Calculated properties

Ta$_{2}$Si$_{2}$CGe$_{3}$ in Cmm2, constrained to the Pb$_{2}$Si$_{2}$CGe$_{3}$ lattice | r2SCAN+rVV10 | electronic DOS in a window of about ±0.4 eV centered on the Fermi energy 0.456 states/eV per atom
CuIn$_{4}$GaS$_{8}$ in F$\bar{4}$3m | r2SCAN | electronic DOS in a window of about ±0.4 eV centered on the Fermi energy 0.056 states/eV per atom
YNi$_{4}$B in P6/mmm, +2.4% isotropic strain within the (10$\bar{1}$0) plane | r2SCAN | electronic DOS in a window of about ±0.4 eV centered on the Fermi energy 0.580 states/eV per atom | elastic strain energy 13.47 meV per atom | ⟨σ$_{∥}$⟩ (tension positive) 7.086 GPa
Nb$_{5}$MoN$_{6}$ in P$\bar{6}$m2, +1.6% isotropic strain within the (0001) plane | PBE | electronic DOS in a window of about ±0.4 eV centered on the Fermi energy 0.195 states/eV per atom
Hf$_{6}$C$_{5}$ in C2/m | AM05 | electronic DOS in a window of about ±0.4 eV centered on the Fermi energy 0.227 states/eV per atom
Nb$_{2}$WMoS$_{8}$ in P3m1, +2% isotropic strain within the (0001) plane | GFN1-xTB (tight binding) (remark: doubtful: it relaxed to a cell whose proportions differ from the given one's by over 8%) | electronic DOS in a window of about ±0.4 eV centered on the Fermi energy 0.486 states/eV per atom | elastic strain energy 7.592 meV per atom | ⟨σ$_{∥}$⟩ (tension positive) 3.325 GPa
Ti2NbN3 in C2/m, C2/m order with 44% unlike pairs | rev-vdW-DF2 | electronic DOS in a window of about ±0.4 eV centered on the Fermi energy 0.412 states/eV per atom
MnCoPd$_{2}$ in Pmmm | LDA | electronic DOS in a window of about ±0.4 eV centered on the Fermi energy 1.153 states/eV per atom | largest single-site spin moment (m$_{max}$) 3.460 μB